First-principles data

## TaGeSb (P4/nmm)
HISS+SOC results
density of electronic states g(E) within roughly 0.2 eV on either side of the Fermi level: 0.217 states/eV per atom

## Ni2SnSb (P-6m2), (11-20) surface, 3.9 Å film
DFT (LDA) results
remark: doubtful
density of electronic states g(E) within roughly 0.2 eV on either side of the Fermi level: 0.468 states/eV per atom

## Hf6AlN (R-3), (11-20) surface, 4.1 Å film
DFT (r2SCAN) results
density of electronic states g(E) within roughly 0.2 eV on either side of the Fermi level: 0.917 states/eV per atom

## MgScZr intermetallic, (100) slab, thickness ≈ 8 Å, Cd substituted for the outermost Mg
DFT-PBEsol results
density of electronic states g(E) within roughly 0.2 eV on either side of the Fermi level: 1.052 states/eV per atom

## HfPt7 intermetallic (I4/mmm), (1 0 0) slab, 9.9 Å thick
r²SCAN+SOC results
density of electronic states g(E) within roughly 0.2 eV on either side of the Fermi level: 0.855 states/eV per atom

## A15 Fe (Pm-3n), (001) surface, 7.2 Å film
DFT-PBEsol results
density of electronic states g(E) within roughly 0.2 eV on either side of the Fermi level: 1.103 states/eV per atom
DOS spin polarization near E_F: 3.00 %
largest atomic spin magnetic moment: 2.905 μ_B

## MgV2Rh3 (P4/mmm), (110) surface, 8.0 Å film
hybrid DFT (HSE06) results
remark: doubtful
density of electronic states g(E) within roughly 0.2 eV on either side of the Fermi level: 0.537 states/eV per atom

## Mg2HfGa5 intermetallic (I4/mmm), (1 0 0) slab, 10.0 Å thick
DFT (r2SCAN) results
density of electronic states g(E) within roughly 0.2 eV on either side of the Fermi level: 0.410 states/eV per atom

## strontium aluminum silicide Sr3Al2Si2 (Immm), (0 1 0) slab, 7.1 Å thick
DFT (r2SCAN) results
density of electronic states g(E) within roughly 0.2 eV on either side of the Fermi level: 0.568 states/eV per atom

## MnCoGe (Pnma), (010) surface, 3.7 Å film
DFT-PBEsol results
density of electronic states g(E) within roughly 0.2 eV on either side of the Fermi level: 0.822 states/eV per atom
DOS spin polarization near E_F: -15.23 %
largest atomic spin magnetic moment: 3.247 μ_B

## AgAl3 intermetallic (P4/nmm), (0 0 1) slab, 15.8 Å thick
HLE17 results
density of electronic states g(E) within roughly 0.2 eV on either side of the Fermi level: 0.375 states/eV per atom

## AgCuAu2Sn2 intermetallic (Cmme), (1 1 0) slab, 10.6 Å thick
HISS results
density of electronic states g(E) within roughly 0.2 eV on either side of the Fermi level: 0.288 states/eV per atom